revTPSS predicts that trigonal RbNiO6I (P312) (at 4.5 gigapascals) has a conduction-band effective mass of 2.76 m_0. DFT (LDA) gives As4Se2S3 (C2/c) a conduction-band effective mass of 0.53 m_0. DFT-HSE06 gives rhombohedral LaGaB2O6 (R-3) a conduction-band effective mass of 1.69 m_0. r2SCAN+D3(BJ) predicts that monoclinic Y3ScBi4O12 (Pm) has a conduction-band effective mass of 0.93 m_0.